* Ru(0001), with a quarter layer of O in hcp hollows (2×2), surface Ru atom (bonded to 9 Ru, and to Cl of the adsorbate; 1.2 Å below the adsorbate-free surface's top heavy atom) beside intact adsorbed WOCl4, coverage 0.99 per nm²: PBEsol ΔSCF on r2SCAN+rVV10 geometries (remark: its lab check passed, but had no case like this; at best metastable, as a reacted form is lower) Ru 3d5/2 binding energy (referenced to the Fermi level, calibrated to one measured line) 279.69 eV, Ru 3d5/2 BE shift from the substrate signal -0.30 eV